Calculated properties

compound	space group	case	method	remark	result
hafnium-doped wurtzite AlN (6.25% of the cation sites) with 2.08% compensating cation vacancies	-	(0001) film at +1% biaxial strain, one quasi-random Al44Hf3N48 cell	DFT-PBEsol	the same calculation in r2SCAN+rVV10 missed its lab check	high-frequency dielectric constant perpendicular to the c axis 4.80; ε_∞,∥ 5.03
amorphous In-Ga-Zn oxide (In:Ga:Zn = 5:1:3)	-	O vacancy (charge +1; the missing O was bonded to 4 In; nearest metals In at 2.0 Å, In at 2.3 Å, In at 2.4 Å, In at 2.6 Å and In at 3.7 Å)	hybrid DFT (HSE06)	not checked against measurements; a learned potential made the glass; it may ionize in a larger cell	energy of charge state q minus the mean energy of states q−1 and q+1 (q is never stable when positive) 0.45 eV
dimer-reconstructed Si(100)-(2×1) surface with each dimer atom capped by one F	-	etch step (*Si)2(*SiF)Si• + PF5(g) → (*Si)2(*SiF)SiF + PF4(g) (the dangling bond taking F from PF5), 1.18 nm² cell	HSE06-D3(BJ)//r²SCAN+rVV10 with a ωB97M-V cluster correction	not checked against measurements	reaction energy from the separated reactants to the separated products -0.09 eV
Cu native-oxide surrogate, Cu2O(100) with 5.6 bridging OH per square nanometer	-	reaction Hf(MeCp)2Me(OMe) → Hf(MeCp)2(OMe)* + Me* (Hf(MeCp)2Me(OMe) = methoxo(methyl)bis(methylcyclopentadienyl)hafnium), 1.43 nm² cell, gas at 10 Pa	transition-state theory on HSE06-D3(BJ)//r²SCAN+rVV10	r2SCAN+rVV10 missed its lab check on sticking probabilities; the product can fall back, so it assumes a further step that takes 1 s; with estimated vibrations	log10 of the site-normalised net rate (s⁻¹) at 150 °C, parallel reactions not considered -2.4; log10 of the site-normalised net rate (s⁻¹) at 250 °C, parallel reactions not considered -3.1; log10 of the site-normalised net rate (s⁻¹) at 350 °C, parallel reactions not considered -5.2; log10 of the site-normalised net rate (s⁻¹) at 450 °C, parallel reactions not considered -6.9
Ta at the Mo/TiN coincidence phase boundary, (110) plane of Mo against the Ti-terminated (111) plane of TiN	-	one solute atom per 0.98 nm², matched at 14:13 surface cells, rotated by 0.8°, TiN strained by 0.2% and -2.7%	DFT-PBEsol	not checked against measurements; an idealized interface, with no sites tried inside the TiN	E_seg at the most favorable segregation site, relative to a substitutional site in bulk Mo (negative if bound) 0.07 eV
CuAl2 (copper dialuminide)	I4/mcm, #140	iodine diffusing interstitially, on the way I takes a site of Al and pushes that atom out, in the fastest direction, along [001], under 1 bar each of HI and H2, as if the solution stayed dilute and no compound formed	RPBE + harmonic transition-state theory on rescaled r²SCAN geometries and vibrations	not checked against measurements; the small cell strains the interstitial, raising its energy; the small cell strains the saddle, raising its energy; the whole cell distorts at a saddle, so it may depend much on the cell's size; one saddle of the network is mostly a move of host atoms, with an assumed prefactor	log10 permeability in atoms/(m·s) at 100 °C -46.7; log10 permeability in atoms/(m·s) at 400 °C -18.2; log10 permeability in atoms/(m·s) at 800 °C -4.9
amorphous InGaZnO4	-	Zn atom (bonded to 4 O; 2.27 Å from the defect) at an O vacancy (charge +2; the missing O was bonded to 1 In, 1 Ga and 1 Zn; nearest metals Zn at 2.3 Å, In at 2.6 Å, Ga at 2.7 Å, Zn at 3.2 Å and In at 3.4 Å)	HSE06 on r²SCAN geometries	such values missed their lab check; a learned potential made the glass	⁶⁷Zn quadrupolar coupling constant C_Q 33.3 MHz
surface site with coordination number 5 on α-AlF3(01-12)	-	reaction Al* + 3 F* + THF(g) → Al vacancy + AlF3(THF)(g) at a top Al atom (originally bonded to 5 F), 1.92 nm² cell	RPBE//r²SCAN+rVV10	not checked against measurements	energy change of the overall reaction per etched atom 1.99 eV
zinc-blende Si0.5Ge0.5	-	V_Si–P_Si complex, an ordered alloy, charge 0, spin 1/2, about C1 symmetry, nucleus: Si with 4 Ge at 2.40 to 2.49 Å, 5.81 Å from the atom with the most spin	PBEsol on HSE06 geometries	the ground state is unsure	N↑ − N↓ in the atom's Voronoi cell 0.034 electrons
bare CoSi2(111), ending in a Si-Co-Si trilayer	-	Cl atom (in Cl3Ta; bonded to Ta) of reacted TaCl5 (split into Cl3Ta (on Co and Si), Cl (on Si) and Cl (on Co and Si)), coverage 0.91 per nm²	r²SCAN ΔSCF on r²SCAN+rVV10 geometries	not checked against measurements; other products may be lower	shift in chlorine 2p3/2 binding energy, referred to the vacuum level by adding the adsorbate-free surface's work function, from the average for nonequivalent Ta-bonded Cl atoms in TaCl5 vapor -2.69 eV; initial-state part of the Cl 2p3/2 shift (relative to Cl bonded to Ta in gaseous TaCl5, the mean over its unlike such atoms, after adding the adsorbate-free surface's work function) -0.64 eV; final-state (screening) part of the Cl 2p3/2 shift (relative to Cl bonded to Ta in gaseous TaCl5, the mean over its unlike such atoms, after adding the adsorbate-free surface's work function) -2.05 eV
the gas-phase dissociative ionization e⁻ + HNsBu2 → CH3CH2CHNHCH(CH3)CH2CH3 + CH3⁺ + 2 e⁻	-	parent molecule: di-sec-butylamine	ωB97M-V//ωB97X-D3(BJ)	-	thermochemical reaction threshold ΔE(0 K) 13.15 eV
MoF6/Ir(111), clean surface	-	coverage 0.98 per nm², intact	r²SCAN+rVV10	partly dissociated, with a bond stretched by over 18%	min. d(Mo–Ir), adsorbate Mo to surface Ir 2.37 Å; min. d(F–Ir), adsorbate F to surface Ir 2.03 Å; maximum adsorption-induced Mo–F bond length change 0.345 Å
gas-phase reaction RuF5 → RuF4 + F	-	-	a collision-limit estimate on ωB97M(2)//PBE0-D3(BJ)	not checked against measurements	log10(k∞,max/s⁻¹) at 200 °C -11.1; log10(k∞,max/s⁻¹) at 300 °C -6.2; log10(k∞,max/s⁻¹) at 400 °C -2.7
gas-phase reaction Rh(EtCp)(C2H4)2 + NH3 → Rh(NH2)(C2H4)2 + EtCpH	-	-	transition-state theory on PBE0-D3(BJ)	not checked against measurements; the saddle lies below the separated products; the barrier from the reactants' complex may be much higher	common logarithm of the pseudo-unimolecular rate constant in s⁻¹ at 200 °C with the co-reactant at 100 Pa -15.4; common logarithm of the pseudo-unimolecular rate constant in s⁻¹ at 300 °C with the co-reactant at 100 Pa -12.4; common logarithm of the pseudo-unimolecular rate constant in s⁻¹ at 400 °C with the co-reactant at 100 Pa -10.2
bare monoclinic HfO2(-111)	-	ordered monolayer of the carboxylic acid C12H24O3 (R-COOH → RCOO* + H*, R = 11-hydroxyundecyl, H* on a surface anion), 2.29 molecules per nm², 1 per cell	rev-vdW-DF2	this kind of calculation missed its lab check; such changes were mostly too negative	coating-induced work function change Δφ from the vacuum level shift under flat-band conditions -2.05 eV
clean TiN (100) facet	-	inhibitor layer of CF3COOH (bound by CF3COOH → C2O2F3* + ½ H2), 1.78 nm² cell	RPBE//r²SCAN+rVV10	r2SCAN+rVV10 missed its lab check on layers' densities and losses	reaction energy per added molecule from 0 to 0.6 per nm² -1.79 eV; reaction energy per added molecule from 0.6 to 1.1 per nm² -1.60 eV; reaction energy per added molecule from 1.1 to 1.7 per nm² -1.61 eV; reaction energy per added molecule from 1.7 to 2.2 per nm² -1.41 eV; reaction energy per added molecule from 2.2 to 3.4 per nm² -1.30 eV; reaction energy per added molecule from 3.4 to 3.9 per nm² -0.65 eV
wurtzite AlN with Sc on 25% of the cation sites	-	(0001) film at +1% biaxial strain, one quasi-random Al36Sc12N48 cell, lowest unconstrained path found for polarization reversal in 48 formula units	DFT (r2SCAN)	not checked against measurements	ferroelectric switching barrier 69.3 meV per formula unit
N2H4(a) → 2 NH2(a) over Rh(111)	-	-	optB88-vdW//rev-vdW-DF2	the same calculation in rev-vdW-DF2 missed its lab check	reaction barrier measured from the adsorbed reactant 0.33 eV; transition-state energy relative to the gas-phase reactant -1.19 eV
decomposition of surface-bound CH3C(CH2)N to surface-bound CH3C(CH)N and hydrogen adatom on Ni(111)	-	-	harmonic transition-state theory on optB88-vdW//rev-vdW-DF2	the same calculation in rev-vdW-DF2 missed its lab check on barriers	log10 of the forward rate constant in s⁻¹ at 200 °C 7.7; log10 of the forward rate constant in s⁻¹ at 300 °C 8.7; log10 of the forward rate constant in s⁻¹ at 400 °C 9.4; log10 of the reverse rate constant in s⁻¹ at 300 °C, per site at unit coverages 8.2
a-InGaZnO (In:Ga:Zn = 1:3:6)	-	Zn atom (bonded to 4 O; 2.09 Å from the defect) at an O vacancy holding two H (charge +2; as one H on metal and a hydroxyl; the missing O was bonded to 1 Ga and 3 Zn; nearest metals Ga at 1.7 Å, Zn at 2.0 Å, Zn at 2.1 Å, Zn at 2.4 Å and Ga at 3.3 Å)	LAK on r²SCAN geometries	such values missed their lab check; a learned potential made the glass; includes a lasting rearrangement of the glass	⁶⁷Zn quadrupolar coupling constant C_Q -16.1 MHz
amorphous In-Ga-O with In:Ga = 1:1	-	Ga atom (bonded to 5 O; 3.21 Å from the defect) at an O vacancy holding two H (charge +2; as one H on metal and a hydroxyl; the missing O was bonded to 1 In and 2 Ga; nearest metals In at 2.0 Å, Ga at 2.2 Å, Ga at 2.2 Å, Ga at 3.2 Å and In at 3.3 Å)	HSE06 on r²SCAN geometries	such values missed their lab check; a learned potential made the glass; the structure isn't a minimum in HSE06	nuclear quadrupole coupling constant C_Q of ⁷¹Ga 16.2 MHz
2H-WSe2	P63/mmc	In on W's site, in the growth that favours it most, with chemical potentials relative to the elements of -1.68 eV for In and -1.83 eV for W	r²SCAN+rVV10 with HSE06 band edges	not checked against measurements	formation energy E_f of the defect with charge +1 for a Fermi level at the top of the valence band 3.80 eV; formation energy E_f of the defect with charge 0 for a Fermi level at the top of the valence band 3.68 eV; formation energy E_f of the defect with charge -1 for a Fermi level at the top of the valence band 4.31 eV; formation energy E_f of the defect with charge -2 for a Fermi level at the top of the valence band 5.42 eV; formation energy E_f of the defect with charge -3 for a Fermi level at the top of the valence band 6.95 eV; midgap formation energy 3.56 eV
AlN (aluminum nitride)	-	point defect N_i, charge +1, spin 1, about Cs symmetry, nucleus: Al with 4 N at 1.90 to 1.91 Å, 2.77 Å from the atom with the most spin	DD-PBE0 on HSE06 geometries	-	²⁷Al quadrupolar coupling constant 1.10 MHz; N↑ − N↓ in the atom's Voronoi cell 0.003 electrons
AlH2_ads → AlH_ads + H_ads on aluminum-terminated Al3Ta(110)	-	-	optB88-vdW//rev-vdW-DF2	this method puts whole depositions too far uphill	energy of reaction with all species adsorbed separately 0.63 eV
PF dissociation step (PF* → F* + P*) on IrSi(011) with Si termination in the b < a < c setting	-	-	rev-vdW-DF2	-	TS F···P distance (bond cleavage) 1.75 Å; imaginary frequency of the transition state (magnitude, rigid slab) 91 cm-1; net charge on the adsorbate at the saddle point (Bader partitioning) -0.06 e; ZPE difference between transition state and initial state -0.02 eV
gas-phase unimolecular decomposition of the C4F10 cation to CF3CFCF2CF3 + F⁺	-	parent molecule: decafluorobutane	ωB97M-V//ωB97X-D3(BJ)	not checked against measurements	dissociation energy at 0 K 10.32 eV
conversion of adsorbed CH3 and adsorbed oxygen into adsorbed CH2 and adsorbed OH on Mo(110)	-	-	r²SCAN+rVV10//rev-vdW-DF2	the same calculation in rev-vdW-DF2 missed its lab check	activation energy relative to the separately adsorbed reactants 1.44 eV
interstitial vanadium inside the layer in free-standing monolayer 2H-MoSe2	-	-	rev-vdW-DF2	such values missed their lab check	(+1/0) donor level above the valence band 0.82 eV; donor ionization energy (+1/0) 0.67 eV; (+1/0) charge transition level relative to the vacuum level -4.71 eV; acceptor ionization energy (0/−1) 1.60 eV; (0/−1) acceptor level below the conduction band -0.11 eV; (0/-1) charge transition level relative to the vacuum level -3.93 eV
gaseous W(iBu)F5	-	-	PBE0-D3(BJ)	-	W-C bond distance, center to ligand 2.106 Å; W-F bond distance, center to ligand 1.844 Å; intrinsic atomic orbital charge on the central W 2.31 e; net Bader charge on the W center 3.23 e
Mg_5/graphene	-	lowest form found, unreacted with the surface	r²SCAN+rVV10	this method missed its lab check; a larger cell may hold a lower, longer shape	average adatom–adatom binding energy per atom of the cluster, isolated-adatom reference (positive = attractive) 0.47 eV; energy to remove one atom from the cluster as an isolated adatom 0.78 eV; energy per metal atom referenced to the bulk phase of the metal 1.20 eV; per-atom atomization energy of the supported cluster, to free atoms and the bare surface 0.61 eV; fragmentation energy into adsorbed clusters of 3 and 2 atoms 1.68 eV
the aqueous oxidation of the Si-H bond of Si(SiH3)(SnH3)(OH)-H (a cluster model of SiGeSn) by H2O2	-	3 further explicit waters, etchant at 1 mol/L, one-step oxidation	PBE0-D3(BJ)/SMD//B3LYP-D4	this method missed its lab check; the change with temperature is unreliable; B3LYP-D4 and ωB97M-V disagree, so the saddle may be misplaced; a lower path may exist	log10 of the Eyring rate constant per bond (s⁻¹) at 80 °C and 1 M etchant -6.9
gas-phase reaction H2O + cyclo[OSiH2OSiH2OSiH2OSiH2] → HOSiH2OSiH2OSiH2OSiH2OH	-	second reactant: a molecular model of a siloxane ring of four Si; surface modeled: silica	r²SCAN-D4//ωB97X-D3(BJ)	not checked against measurements	Δ_rH(298 K) -6.7 kJ/mol